formula & symmetry & case & method & result \\
\hline
Cs2Rb2Al5F19 & P4/mmm & compare: mixture & PBE against the same mixture & PBE decomposition energy Ed (compound minus competing-phase mixture) 41 meV per atom \\
tetragonal AlSiTc & P4/nmm & temperature: 1200 & PET-MAD & mean CLTE, 300 K to 1200 K (MD, universal potential) 9.7 10⁻⁶/K; difference between the highest and lowest axial thermal expansion coefficients over 300–1200 K from molecular dynamics with a universal machine-learning potential 0.3 10⁻⁶/K \\